Cs₂HgSnS₄ (space group P2₁/c); r²SCAN+rVV10; magnetization M: 0.0 Bohr magnetons per atom